First-principles data

An O atom (in C3H7O; bonded to C, and to Hf of the surface; accepting an H bond from O) of reacted iPrOH (split into C3H7O (on Hf) and H (on O)) on bare, unpassivated (001) surface of the monoclinic polymorph of HfO2 (coverage 0.95 per nm²) was studied in r²SCAN+rVV10 (remark: the surface is metastable, as it has a lower form; other products may be lower), where its internuclear distance of the oxygen-carbon bond equals 1.44 Å, its adsorbate–surface O–Hf bond length equals 1.96 Å, its H···A hydrogen-bond length (accepted from O) equals 1.88 Å and its z coordinate relative to the highest non-hydrogen atom of the slab without adsorbate equals 0.7 Å.

Within r²SCAN+rVV10, an O atom (in C2H6InO3; bonded to C and O) of the adsorbed product of the step O-InMe2* + O3 → O-InMe(CH2-OOOH)* (earlier: InMe3 binds at O-H and loses Me as CH4) on surface-hydroxylated bixbyite-structured In2O3(111) bearing 3.4 bridge-bonded OH per nm² (coverage 0.56 per nm²) (remark: the product may have lower forms) is found to have an internuclear distance of the oxygen-carbon bond of 1.43 Å, an O–O bond length of 1.46 Å and a z coordinate relative to the highest non-hydrogen atom of the slab without adsorbate of 1.6 Å.

An O atom (bonded to C and Hf, and to Mo of the surface; one of 3 alike) of intact adsorbed Hf(OtBu)4 on clean Mo(110) surface (coverage 0.65 per nm²) was studied in r²SCAN+rVV10, where its internuclear distance of the oxygen-carbon bond equals 1.44 Å, its internuclear distance of the oxygen-hafnium bond equals 2.17 Å, its adsorbate–surface O–Mo bond length equals 2.16 Å and its z coordinate relative to the highest non-hydrogen atom of the slab without adsorbate equals 2.3 Å.

Within r²SCAN+rVV10, an O atom (bonded to C and Al) of intact adsorbed Al(OMe)3 on clean Cu(111) surface (coverage 1.14 per nm²) is found to have an internuclear distance of the oxygen-carbon bond of 1.40 Å, an internuclear distance of the oxygen-aluminum bond of 1.70 Å and a z coordinate relative to the highest non-hydrogen atom of the slab without adsorbate of 3.4 Å.